DFT results

We ran GGA-PBE on ilmenite-type manganese metagermanate (space group R-3, rhombohedral) (+2% strain along [0001], no Poisson relaxation) and found that its calculated smallest direct gap is 1.242 eV. We ran GW (G0W0@LDA) on SnPtS4 (space group P3m1) and found that its calculated smallest direct gap is 2.091 eV. When tetragonal perovskite SZO (under uniaxial strain of +1.6% in the [001] direction) is calculated with GGA-PBEsol, the calculated smallest direct gap is 3.624 eV. When Hg3S2Te (space group C2) (+3.6% biaxial strain in the (100) plane) is calculated with LDA, the calculated smallest direct gap is 0.572 eV. We ran r²SCAN on cesium aluminum molybdate (space group P-3m1, trigonal) and found that its calculated smallest direct gap is 4.327 eV. We ran GGA-PBE on YScIn2O6 (space group P-3m1, trigonal) and found that its calculated smallest direct gap is 2.217 eV. We ran WC on ordered Sn0.5Si0.5C (space group P-4m2, tetragonal) and found that its calculated smallest direct gap is 2.005 eV. When Li7NbO6 (space group R3, rhombohedral) (+2% biaxial strain parallel to (0001), zero out-of-plane strain) is calculated with HSE06@PBE, the calculated smallest direct gap is 6.019 eV. We ran GGA-PBE on ZrOTe (space group F-43m, cubic) and found that its calculated smallest direct gap is 0.904 eV. We ran r²SCAN on CsPbClI2 (space group Pmmm, orthorhombic) (at 4 GPa) and found that its calculated smallest direct gap is 2.717 eV. When GaSc3N4 (space group Pmm2) (at 8 GPa) is calculated with GW (G0W0@PBE), the calculated smallest direct gap is 2.280 eV. When cubic perovskite CsCaBr3 (space group Pm-3m) is calculated with GW (G0W0@LDA), the calculated smallest direct gap is 6.683 eV. When ordered Ba0.75Sr0.25SnO3 (space group Pmm2, orthorhombic) (under uniaxial strain of -2.4% in the [100] direction) is calculated with PBE+D3(BJ), the calculated smallest direct gap is 1.220 eV. When K6NI3 (space group Fm-3m, cubic) is calculated with r2SCANh, the calculated smallest direct gap is 0.652 eV. When h-magnesia is calculated with WC, the calculated smallest direct gap is 3.273 eV. In experiments on MgO (Fm-3m), the band gap is 7.83 eV. When ordered Hf0.5Zr0.5GeO4 (space group P422, tetragonal) (ε_biax = -2.4% in the (001) plane) is calculated with GGA-PBE, the calculated smallest direct gap is 3.820 eV.